Calculations on K replacing Ba in Ba2Zr7O16 [R-3] (at the chemical potential limit most favorable to the defect) with r2SCAN with HSE06 band edges (remark: further charges may be stable) yield a formation energy for E_F in the middle of the band gap of -0.70 eV. Calculations on the O vacancy in Cd5OS4 [I-4m2] (at the chemical potential limit most favorable to the defect) with r2SCAN with HSE06 band edges (remark: further charges may be stable) yield a formation energy for E_F in the middle of the band gap of -0.63 eV. Calculations on Ca on La's site in La2MgPtO6 [P21/c] (in the growth that favours it most) with r2SCAN with HSE06 band edges (remark: further charges may be stable) yield a formation energy for E_F in the middle of the band gap of -0.42 eV. Calculations on Ta on Zr's site in SrZrF6 [Cmme] (in the growth that favours it most) with r2SCAN with HSE06 band edges yield a formation energy for E_F in the middle of the band gap of -1.33 eV. Calculations on Al on Si's site in dehydroxylated pyrophyllite (Al2Si4O11) [P-1] (site 2i at 0.41 0.14 0.3, in the growth that favours it most) with r2SCAN+rVV10 with HSE06 band edges (remark: further charges may be stable) yield a formation energy for E_F in the middle of the band gap of -0.15 eV. With r2SCAN with HSE06 band edges, we obtain for Al replacing Hf in Hf3GeO8 [P-43m] (at the chemical potential limit most favorable to the defect) a formation energy for E_F in the middle of the band gap of 0.90 eV. Calculations on K on Ba's site in BaSrO2 [R-3m] (in the growth that favours it most) with r2SCAN with HSE06 band edges yield a formation energy for E_F in the middle of the band gap of -0.69 eV. Calculations on Al on Zn's site in Sr2ZnPdO5 [Cmc21] (in equilibrium with the phases into which the crystal would decompose) with r2SCAN with HSE06 band edges (remark: further charges may be stable) yield a formation energy for E_F in the middle of the band gap of -0.03 eV.